MoNb4Ta3 [Im-3m, No. 229]
functional: HSE12+SOC
near-Fermi-level density of states (DOS, window half-width ≈ 0.4 eV): 0.983 states/eV per atom
ΔE_mix vs. Im-3m Ta3Mo5 and Im-3m Ta3Nb5: 28.82 meV/atom

WP2 [C2/m], Bi substituting for W, 1 in 12
functional: MS1
near-Fermi-level density of states (DOS, window half-width ≈ 0.4 eV): 0.338 states/eV per atom